DFT results

[DFT (r2SCAN)] LN-type ZnSnO3, Ru replacing Zn (Ru_{Zn}), 1 of 8 replaced: a = 5.287 Å, lattice parameter c = 14.00 Å, average distance from the dopant site to its 3 nearest neighbors = 2.125 Å, per-atom volume change ΔV/V0 = 0.516 %
[DFT (PBEsol)] tetragonal SmBi2O4Cl [P4/mmm, no. 123], Br replacing Cl (Br_{Cl}), 1 of 4 replaced: a = 3.877 Å, lattice parameter c = 8.974 Å, average distance from the dopant site to its 20 nearest neighbors = 3.573 Å, per-atom volume change ΔV/V0 = 0.988 %
[hybrid DFT (HSE06)] trirutile-type Li2TiF6, O replacing F (O_{F}) (site 1 of 2), 4.17% O substitution: a = 4.665 Å, lattice parameter c = 8.945 Å, average distance from the dopant site to its 3 nearest neighbors = 2.003 Å, per-atom volume change ΔV/V0 = 0.557 %
[DFT (r2SCAN)] orthorhombic Ca2Pd2Si [Fdd2, no. 43], Sc replacing Ca (Sc_{Ca}), 1 of 12 replaced: a = 9.854 Å, cell length b = 15.17 Å, lattice parameter c = 5.552 Å, average distance from the dopant site to its 15 nearest neighbors = 3.277 Å, per-atom volume change ΔV/V0 = -1.250 %
[hybrid DFT (HSE06)] perovskite YGaO3 [Pnma, no. 62]: a = 5.529 Å, cell length b = 7.539 Å, lattice parameter c = 5.249 Å
[DFT (r2SCAN)] Pt3Pd3Ge2Si [P-6]: a = 6.508 Å, lattice parameter c = 3.702 Å
[r²SCAN+D3(BJ)] trigonal NbW2S3Se3 [P3m1, no. 156]: a = 3.285 Å, lattice parameter c = 18.88 Å
[DFT (r2SCAN)] tetragonal ordered Ge0.25Si0.75 [P-4m2, no. 115], P replacing Si (P_{Si}) (site 3 of 4), 1 of 24 replaced: a = 3.902 Å, lattice parameter c = 10.80 Å, average distance from the dopant site to its 4 nearest neighbors = 2.343 Å, per-atom volume change ΔV/V0 = -0.771 %
[hybrid DFT (HSE06)] rhombohedral SrSnS3 [R-3, no. 148]: a = 6.790 Å, lattice parameter c = 19.42 Å
[DFT (PBEsol)] MnCo2CuN [P2/m], Zn substituting for Cu, 1 in 6: a = 3.690 Å, cell length b = 3.686 Å, lattice parameter c = 3.714 Å, average distance from the dopant site to its 12 nearest neighbors = 2.608 Å, per-atom volume change ΔV/V0 = 0.094 %
[DFT (r2SCAN)] rhombohedral Mg4PtSi2 [R-3m, no. 166]: a = 4.398 Å, lattice parameter c = 25.25 Å, density ρ = 4.104 g/cm^3, mean nearest-neighbour distance = 2.579 Å, shortest interatomic distance d_min = 2.368 Å
[DFT (r2SCAN)] triclinic Cs2ThH2S4 [P-1, no. 2], P replacing S (P_{S}) (next to 2 Th), 1 of 16 replaced: a = 4.186 Å, cell length b = 7.567 Å, lattice parameter c = 9.259 Å, average distance from the dopant site to its 2 nearest neighbors = 2.845 Å, per-atom volume change ΔV/V0 = 0.306 %
[DFT (r2SCAN)] tetragonal HfCrN [P4/nmm, no. 129], Fe replacing Cr (Fe_{Cr}), 1 of 8 replaced (remark: doubtful: the cells may be in different spin or electronic states, so their differences needn't come from the stated change): a = 3.140 Å, lattice parameter c = 7.412 Å, per-atom volume change ΔV/V0 = 3.066 %
[DFT (r2SCAN)] tetragonal RhNi3Al4 [P4/mmm, no. 123]: a = 5.779 Å, lattice parameter c = 2.914 Å
[DFT (r2SCAN)] tetragonal CaRu4Sn6 [I-42m, no. 121], Bi replacing Sn (Bi_{Sn}) (site 1 of 2), 1 of 18 replaced: a = 6.905 Å, lattice parameter c = 9.840 Å, average distance from the dopant site to its 4 nearest neighbors = 2.709 Å, per-atom volume change ΔV/V0 = 0.510 %
[hybrid DFT (HSE06)] monoclinic SiO2 [C2/c, no. 15], Cu replacing Si (Cu_{Si}) (site 1 of 2), 1 of 12 replaced: a = 13.98 Å, cell length b = 5.065 Å, lattice parameter c = 8.864 Å, average distance from the dopant site to its 4 nearest neighbors = 1.792 Å, per-atom volume change ΔV/V0 = 1.883 %
[r²SCAN+D3(BJ)] orthorhombic InSbTe3 [Pnma, no. 62]: a = 10.89 Å, cell length b = 4.401 Å, lattice parameter c = 14.58 Å, density ρ = 5.885 g/cm^3, mean nearest-neighbour distance = 2.774 Å, mean layer spacing = 7.291 Å
[r²SCAN+D3(BJ)] trigonal WSnS4 [P-3m1, no. 164], Se replacing S (Se_{S}) (site 3 of 4), 1 of 24 replaced: a = 3.372 Å, lattice parameter c = 24.69 Å, average distance from the dopant site to its 3 nearest neighbors = 2.572 Å, per-atom volume change ΔV/V0 = 0.602 %
[DFT (r2SCAN)] tetragonal Mg5Hf3 [P4/mmm, no. 123]: a = 3.131 Å, lattice parameter c = 18.06 Å, density ρ = 6.163 g/cm^3, mean nearest-neighbour distance = 3.126 Å, shortest interatomic distance d_min = 3.117 Å
[DFT (r2SCAN)] L10 NbIr, Sn replacing Ir (Sn_{Ir}), 1 of 16 replaced: a = 2.859 Å, lattice parameter c = 3.920 Å, average distance from the dopant site to its 12 nearest neighbors = 2.910 Å, per-atom volume change ΔV/V0 = 1.169 %
[DFT (r2SCAN)] hexagonal Ni3Sn [P6_3/mmc, no. 194], Li replacing Sn (Li_{Sn}), 1 of 6 replaced: a = 5.215 Å, lattice parameter c = 4.167 Å, average distance from the dopant site to its 12 nearest neighbors = 2.575 Å, per-atom volume change ΔV/V0 = -2.118 %
[DFT (r2SCAN)] monoclinic Sr3Ir2Ga4 [C2/m, no. 12], La replacing Sr (La_{Sr}) (15-fold site), 1 of 12 replaced: a = 11.45 Å, cell length b = 4.455 Å, lattice parameter c = 8.608 Å, average distance from the dopant site to its 15 nearest neighbors = 3.395 Å, per-atom volume change ΔV/V0 = -0.631 %
[r²SCAN+rVV10] monoclinic V2CdCl6 [C2/m, no. 12], Nb replacing vanadium (Nb_{V}), 1 of 6 replaced (remark: not the ground state): a = 13.29 Å, cell length b = 3.657 Å, lattice parameter c = 8.627 Å, average distance from the dopant site to its 6 nearest neighbors = 2.574 Å, per-atom volume change ΔV/V0 = -0.045 %
[DFT (r2SCAN)] Ni3V2O8 [Cmce], Mo substituting for V, 1 in 4: a = 5.897 Å, cell length b = 11.46 Å, lattice parameter c = 8.256 Å, average distance from the dopant site to its 4 nearest neighbors = 1.816 Å, per-atom volume change ΔV/V0 = 1.837 %